We ran PET-MAD-S 1.6 (machine-learned potential) on a substitutional N impurity at the C site (next to 5 Al) in Al<sub>4</sub>C<sub>5</sub>Zr<sub>2</sub> (R-3m) (substituted fraction x = 1/15) and found that its ΔE<sub>sub</sub> is -3.29 eV.

We ran r2SCAN+D3(BJ)-ATM on neutral interstitial O in Si<sub>7</sub>Ti<sub>10</sub> (P-31m) (34 atoms/cell) and found that its DOS near E<sub>F</sub> (about ±0.4 eV) is 0.570 states/eV per atom.

We ran PBEsol on a (110) film of AlAu<sub>2</sub>Ti (thickness: approx. 9 Å) and found that its net magnetization is 0.28 Bohr magnetons per atom.

When a neutral Br vacancy in AgBr<sub>6</sub>Fr<sub>2</sub>La (Fm-3m) (40 atoms/cell) is calculated with r2SCAN, the total spin magnetic moment of the cell is 1 Bohr magnetons and the highest spin magnetic moment among all atomic sites is 0.335 Bohr magnetons.

We ran PBEsol on a neutral Se-on-S antisite in a sheet of CdPb<sub>3</sub>SSe<sub>3</sub> (32 atoms/cell) (remark: doubtful) and found that its electron affinity χ is 3.58 eV.

We ran HSE06 on an InSnZr(001) slab (Cmcm) (10.4 Å thick layer) (remark: doubtful) and found that its DOS near E<sub>F</sub> (about ±0.2 eV) is 0.344 states/eV per atom.

We ran PBEsol on a neutral Be vacancy in As<sub>3</sub>Be<sub>4</sub>K (P4/mmm) (pure-element reservoirs, 32-atom supercell) (remark: doubtful) and found that its E<sub>f</sub> is 0.78 eV.

We ran r2SCAN on a neutral In-on-As antisite in rock-salt InAs (Fm-3m) (32-atom cell) and found that its DOS near E<sub>F</sub> (about ±0.4 eV) is 0.422 states/eV per atom.

We ran DD-r2SCANH on neutral interstitial H in Ca<sub>2</sub>CuF<sub>8</sub>Sr (P-1) (36 atoms/cell) and found that its total spin magnetic moment of the cell is 2 Bohr magnetons and its highest spin magnetic moment among all atomic sites is 0.898 Bohr magnetons.

Measurements on Fe3Si (Fm-3m) find an ordered moment of 2.3 μB (DO3, for Fe, B site, neutron diffraction). We ran HSE06 on D03 triiron silicide and found that its DOS near E<sub>F</sub> (about ±0.4 eV) is 0.586 states/eV per atom, its spin polarization near E<sub>F</sub> is -61.05 % and its highest spin magnetic moment among all atomic sites is 2.889 Bohr magnetons.

We ran PET-OMat-S (machine-learned potential) on As<sub>4</sub>SSc<sub>5</sub> (I4/m) and found that its elastic stiffness constant C<sub>44</sub> is 41.11 GPa, its ν<sub>VRH</sub> is 0.239, its speed of sound (longitudinal, polycrystalline) is 5.891 km s⁻¹, its S-wave velocity of the polycrystalline material is 3.449 km s⁻¹ and its Debye characteristic temperature from elastic data is 418.6 K.

We ran r2SCAN on a substitutional Hf impurity at the Sc site in AgGaSc (P6<sub>3</sub>/mmc) (substituted fraction x = 1/12) and found that its ΔE<sub>sub</sub> is 0.66 eV.

We ran HSEsol on the (100) surface of RbNaSe (P4/nmm) (7.2 Å film) and found that its calculated E<sub>g</sub>^dir is 2.332 eV.

When Cu<sub>3</sub>Pt<sub>2</sub> (P4<sub>2</sub>/m) is calculated with HSE06 (remark: doubtful: it includes the strain energy of another functional's geometry), the E<sub>f</sub> is -0.15 eV atom⁻¹.

When a substitutional Cl impurity at the O site (site 2 of 8) in MgNb<sub>3</sub>O<sub>8</sub> (Cm) (x_Cl = 12.5%) is calculated with r2SCAN, the lattice constant a is 13.94 Å, the b is 3.852 Å, the c lattice constant is 6.649 Å, the mean dopant-site bond length (CN = 3) is 2.478 Å and the per-atom volume change ΔV/V<sub>0</sub> is 6.415 %.

When an In<sub>4</sub>S<sub>3</sub>Se<sub>3</sub>(100) slab (C2) (14.7 Å thick layer) is calculated with HSEsol, the electron affinity χ is 5.30 eV.